tetragonal intermetallic HfCuAg in I4mm was studied in r2SCAN, where its volume equals 16.6 Å³/atom. rhombohedral gold silver chloride (AuAgCl$_{6}$) in R$\bar{3}$ was studied in r2SCAN, where its volume equals 24.3 Å³/atom. Within GAM, cubic intermetallic Hg$_{7}$Sn in Fm$\bar{3}$m is found to have a computed band gap of 0.00 eV. orthorhombic barium gold silicide (BaAu$_{2}$Si) in Pmmn was studied in HSE06, where its density of states within about 0.2 eV of the Fermi level equals 0.385 states/eV per atom. Within PET-OMAD-S (machine-learned potential), CuAu-ordered GaAlN$_{2}$ (under 8 GPa pressure) is found to have a mean lattice thermal conductivity at 300 K of 165.8 W/(m K), a lattice thermal conductivity across the c axis at 300 K of 183.1 W/(m K), a lattice thermal conductivity along the c axis at 300 K of 131.1 W/(m K) and a mean lattice thermal conductivity at 300 K with a single isotope of each element of 181.6 W/(m K). trigonal Ge$_{3}$SSe$_{5}$ in P3m1 was studied in LDA, where its computed band gap equals 0.00 eV. Within r2SCAN, rhombohedral TlPbTeI in R3m is found to have an energy of formation of -0.65 eV/atom. Within r2SCAN, CaO2 in Pa-3 is found to have a volume of 13.2 Å³/atom. tetragonal intermetallic Mo$_{2}$Ir in I4/mmm was studied in vdW-DF2, where its resistivity times mean free path, ρλ (in the basal plane) equals 8.824 10⁻¹⁶ Ω m² and its resistivity times mean free path, ρλ (along c) equals 11.10 10⁻¹⁶ Ω m². Within HSE06, tetragonal intermetallic Nb$_{2}$Pt in I4/mcm (-0.8% isotropic strain within the (001) plane) is found to have a density of states within about 0.2 eV of the Fermi level of 0.664 states/eV per atom, an energy relative to the unstrained cell of 3.482 meV/atom and a mean in-plane stress, positive in tension of -3.984 GPa. Within r2SCAN, AlN in R3m (+0.8% uniaxial strain along [0001]) is found to have a mean transverse strain of -0.121 %. Within HSE06, trigonal Pt$_{2}$ZrS$_{4}$Te$_{2}$ in P3m1 (remark: doubtful: it includes the strain energy of another functional's geometry) is found to have an energy of formation of -0.68 eV/atom.